Calculations on tetragonal Pd3CuGa2 (P4/mmm, No. 123) with HSE06 (remark: doubtful) yield a density of states within about 0.2 eV of the Fermi level of 0.284 states/eV per atom.
Calculations on the (110) tetragonal TaCo4Al5 surface (P4/mmm, No. 123) (slab thickness = 8.0 Å) with HSE06 yield a density of states within about 0.2 eV of the Fermi level of 0.362 states/eV per atom.
With BEEF-vdW, we obtain for the (100) orthorhombic Cu2Zn3 surface (Fdd2, No. 43) (slab thickness = 6.5 Å) (remark: doubtful: the cells may differ in a second way, such as a distortion that only some of them made, so their differences needn't come from the stated change) a density of states within about 0.2 eV of the Fermi level of 0.340 states/eV per atom.
Calculations on the (100) monoclinic Mn4FeNi5 surface (C2/m, No. 12) (slab thickness = 11.5 Å) with PBEsol yield a density of states within about 0.2 eV of the Fermi level of 0.860 states/eV per atom, a spin polarisation near the Fermi level of -56.47 % and a largest spin moment on one atom of 3.843 μB.